Calculated properties

Crystal; Space group; Case; Method; Remark; Formation energy [eV]
O9Sr3Ti2Zr; P-3m1; neutral vacancy on the strontium sublattice (VSr) (site 2 of 2), vs. pure elements, 30 atoms/cell; revTPSS; doubtful: it includes the strain energy of another functional's geometry; 8.8
CaF2Na2O; P4/mmm; neutral vacancy on the sodium sublattice (VNa), vs. pure elements, 24 atoms/cell; MACE-MPA-0 (machine-learned potential); -; 2.2
ordered Cd0.5Zn0.5Te; P3m1; neutral interstitial oxygen atom (O_i), vs. pure elements, 36 atoms/cell; SevenNet-0 (machine-learned potential); -; -0.3
ordered ZnS0.75Se0.25; Amm2; neutral vacancy on the selenium sublattice (VSe), vs. pure elements, 48 atoms/cell; r2SCAN+D3(BJ); -; 3.7
Al4Ni3; P-1; neutral vacancy on the nickel sublattice (VNi) (8-fold site), supercell of 35 atoms, under aluminum-rich conditions; PBE; -; 0.5
ordered Sn0.5Si0.5O2; P-42_1m; neutral tin on the silicon site (SnSi), vs. pure elements, 24 atoms/cell; SCAN; doubtful: it includes the strain energy of another functional's geometry; 4.1
ordered Sn1.5Ge0.5SiN4; Pm; neutral vacancy on the nitrogen sublattice (VN) (site 4 of 8), vs. pure elements, 28 atoms/cell; SevenNet-0 (machine-learned potential); -; 1.0
N4ScTi3; Pm-3m; neutral native nitrogen interstitial (N_i), vs. pure elements, 32 atoms/cell; PBE; -; 3.6
ordered Sn0.5Si1.5Ge3Pb; P31m; neutral vacancy on the lead sublattice (VPb), vs. pure elements, 36 atoms/cell; LDA; doubtful: it includes the strain energy of another functional's geometry; 0.8
open-framework Si (Si24); Cmcm; neutral Si vacancy (site 2 of 3), 36-atom cell, from the pure elements; PBE; -; 3.8
ordered Mg0.5Zn0.5O; Cm; neutral vacancy on the zinc sublattice (VZn) (site 1 of 4), vs. pure elements, 32 atoms/cell; r2SCAN; -; 6.3
ordered HfSe1.5Te0.5; P3m1; neutral vacancy on the selenium sublattice (VSe) (site 2 of 3), vs. pure elements, 24 atoms/cell; PBE+D3(BJ); -; 4.0
TiSiO4; Cmmm; neutral Ti-on-Si antisite, 24-atom cell, from the pure elements; PBE; doubtful: it includes the strain energy of another functional's geometry; -0.8
zinc oxide; F-43m; neutral vacancy on the zinc sublattice (VZn), supercell of 32 atoms, under oxygen-rich conditions; r2SCAN; doubtful; 2.8
TaWTe4; P-6m2; neutral Ta-on-W antisite, 24-atom cell, from the pure elements; PET-OMat-S (machine-learned potential); doubtful: it includes the strain energy of another functional's geometry; -0.9
Mg5O6Zn; Cmmm; neutral zinc on the magnesium site (ZnMg) (site 2 of 3), vs. pure elements, 24 atoms/cell; LAK; doubtful: it includes the strain energy of another functional's geometry; 2.8
anatase titanium dioxide; I4_1/amd; neutral interstitial hydrogen atom (H_i), supercell of 30 atoms, under oxygen-rich conditions; PBEsol; -; 0.3
4H-copper; P6_3/mmc; neutral interstitial boron atom (B_i), vs. pure elements, 36 atoms/cell; SevenNet-l3i5 (machine-learned potential); -; 1.7
laitakarite (Bi4Se3); -; neutral vacancy on the selenium sublattice (VSe) (3-fold site), +0.8% biaxial (0001) strain, 28-atom supercell, Bi-rich conditions; PBE+D3(BJ); -; 1.4
β-Mn-type Al2CMo3; -; neutral vacancy on the molybdenum sublattice (VMo), vs. pure elements, 24 atoms/cell; LDA; doubtful: it includes the strain energy of another functional's geometry; 2.1
ordered Mg0.5Zn0.5S0.75Se0.25; P3m1; neutral vacancy on the selenium sublattice (VSe), vs. pure elements, 32 atoms/cell; PBEsol; -; 3.6
Ba2MgReO6; Fm-3m; neutral O vacancy, 30-atom cell, from the pure elements; PBE; -; 4.9
ordered W0.5Mo0.5SSe; Pm; neutral tungsten on the molybdenum site (WMo) (next to 1 S and 5 Se), vs. pure elements, 24 atoms/cell; PBE; doubtful: it includes the strain energy of another functional's geometry; 0.3
zinc silicate; I-42d; neutral vacancy on the silicon sublattice (VSi), vs. pure elements, 28 atoms/cell; PBE; -; 14.0